Calculated properties

- Cl segregated at the Σ5 (210)[001] symmetric tilt grain boundary in bcc W, A = 0.90 nm² per solute: r2SCAN meta-GGA (remark: this method missed its lab check) solute binding energy at the most stable site relative to a substitutional site in bulk W, negative if bound -3.38 eV
- Zn at the W(001)/TiN(001) coincidence interface, most open W site substituted (one solute per 0.80 nm²), 8:9 commensurate cells, misorientation 45°, TiN strains -0.2% and -0.2%: r2SCAN meta-GGA (remark: not checked against measurements; an idealized interface, with no sites tried inside the TiN) segregation energy relative to a substitutional site in bulk W (negative = favorable segregation) -0.13 eV